Computed values

r²SCAN gives the ($\mathrm{Si_{B}}$–$\mathrm{V_{B}}$) defect complex in h-BN (P6$_3$/mmc) (at the experimental lattice parameters, charge state 0) a Bader effective charge of an individual N atom at a distance of 0.9 Å from the defect center of -0.62 e, a Bader effective charge of an individual N atom at a distance of 1.9 Å from the defect center of -1.45 e, a Bader effective charge of an individual N atom at a distance of 2.0 Å from the defect center of -2.20 e, a Bader effective charge of an individual B atom at a distance of 2.2 Å from the defect center of 1.00 e, a Bader effective charge of an individual N atom at a distance of 2.2 Å from the defect center of -1.43 e and a Bader effective charge of an individual B atom at a distance of 2.3 Å from the defect center of 2.20 e.
harmonic transition-state theory on rev-vdW-DF2 gives the reaction Co(tmeda)(C2H5)Cl* → Co(tmeda)Cl* + C2H5* on Co(0001) (tmeda: tetramethylethylenediamine) (remark: this method missed its lab check on barriers; a pose with a barely broken bond is lower; the path may rise further; the barrier may be far too high, as the path may not begin at the reactant's lowest pose; only an estimate, as no saddle converged) a common logarithm of the rate constant of the back reaction in s⁻¹ per site, at 300 °C and unit coverages of -4.2.